Simulation summary

At the HSE06 on r²SCAN geometries level, an In atom (neighbours O at 2.01, 2.12, 2.16, 2.16 and 2.21 Å; nearest metal In at 3.08 Å; 3.91 Å from the defect) at an O vacancy (charge +1; the missing O was bonded to 3 In and 1 Zn; nearest metals In at 2.2 Å, In at 2.3 Å, Zn at 2.6 Å, In at 2.6 Å and Ga at 3.3 Å) in amorphous 4:1:1 indium-gallium-zinc oxide (remark: not checked against measurements; a learned potential made the glass; it may ionize in a larger cell; this method's Ga and In couplings were 30 to 70% too small in two measured radicals; the isotropic part lacks core polarization; this form is never the stable one in HSE06) shows a Fermi contact term for ¹¹⁵In of 205 MHz, a ¹¹⁵In hyperfine coupling tensor principal component (smallest in magnitude) of 203 MHz, a principal hyperfine parameter Aii of ¹¹⁵In (second largest in magnitude) of 204 MHz and a strongest principal hyperfine coupling to the indium-115 nucleus of 209 MHz.